Q: What does HSE06 on r2SCAN geometries give for an H atom (neighbours Ga at 1.79 Å (which has 5 O), In at 1.97 Å (5 O); nearest O at 2.45 and 2.56 Å) at an O vacancy holding one H (charge 0; as H on metal; the missing O was bonded to 2 In and 1 Ga; nearest metals In at 2.0 Å, Zn at 2.2 Å, Zn at 2.6 Å, Zn at 2.7 Å and Ga at 2.9 Å) in amorphous InGaZnO4 quenched at 270 K/ps (remark: not checked against measurements; a learned potential made the glass; it may ionize in a larger cell)?
A: The isotropic ¹H hyperfine coupling is 26.6 MHz, the principal ¹H hyperfine value (smallest in size) is 24.7 MHz, the principal ¹H hyperfine value (middle in size) is 25.8 MHz and the principal ¹H hyperfine value (largest in size) is 29.2 MHz.